Calculated properties

Within HISS, O-site N in rutile O2Sn (P42/mnm) (net magnetization 2 μB (q = +1), 1 μB (q = 0)) (remark: one charge is never the lowest (negative U)) is found to have a mass-weighted displacement ΔQ between charge states +1 and 0 of 3.39 amu^½ Å and a peak atomic displacement for the +1/0 charge-state pair of 0.22 Å.
Within DLPNO-CCSD(T)/CBS//B3LYP-D4 plus ωB97M-V/SMD solvation, Si(OSiH3)2F–OSiH3 + H3O⁺(aq) (Si–O acid hydrolysis, SiO2 cluster model) (associative attack at 1 molar etchant, with 3 more water molecules included explicitly) (remark: this method missed its lab check; the change with temperature is unreliable; probably too high, as the hydronium must stay beside the bond) is found to have a log10 k (Eyring, per bond, k in s⁻¹, 80 °C, 1 M etchant) of -4.3 and a log10 k (Eyring, per bond, k in s⁻¹, 160 °C, 1 M etchant) of -3.2.
Within r2SCAN on HSE06 geometries, Be on Al's site next to C on N's site in wurtzite AlN (P63mc) (charge +1, spin 1/2, about Cs symmetry, nucleus: N with 4 Al at 1.85 to 1.91 Å, 3.16 Å from the atom with the most spin, mean of 2 alike) (remark: this charge is never the stable one) is found to have a CQ(¹⁴N) of -0.38 MHz and a Voronoi spin population of the atom of 0.039 electrons.
Within r2SCAN+rVV10, one N2 molecule in amorphous hydrogenated silicon-rich nitride (SiN:H) with 13 atomic percent hydrogen (simulation cell Si52N56H16) (at rest in the lowest-energy site of one cell, centered 2.24 Å from the nearest atom of the pristine glass, shortest contact N–H 2.14 Å) (remark: the glass is a bond-switching model; for the intact gas, which may also react with the glass) is found to have a total Bader charge of the molecule of -0.07 e, a guest molecule bond length of 1.113 Å, a largest atomic displacement u_max (glass atoms only) of 0.21 Å and a host strain energy of 0.07 eV.